TiRuIrPt in No. 47; DFT-r2SCAN; elastic constant (C44) 199 GPa; elastic constant (C55) 213 GPa; elastic constant (C66) 226 GPa
Sc4MgZr in No. 12; DFT-r2SCAN; formation energy 0.06 eV per atom
Li2FeV(PO4)2 in No. 11; r²SCAN+U; formation energy -2.45 eV per atom
Na2CaPuBr8 in No. 10; r²SCAN+U; magnetic moment 0.33 μB per atom
ZrTi2Pd3 in No. 123; DFT-r2SCAN; wavelength (dip in reflectance) 440 nm; reflectance (dip in reflectance) 41 %
FeNiZn in No. 107; DFT-r2SCAN; shear modulus 73.9 GPa; Young's modulus 192 GPa; Poisson ratio 0.30; density 8.44 g/cm³; hydrostatic bulk modulus 158 GPa; universal anisotropy index 1.4
Sr2Au4Ga3Al in No. 115; DFT-r2SCAN; nearest neighbours (Au–Ga) 2.60 Å; nearest neighbours (Au–Al) 2.62 Å; nearest neighbours (Sr–Ga) 3.42 Å
RbAcNb2O7 in No. 123; DFT-r2SCAN; electron mass (in the ab plane) 0.38 m_e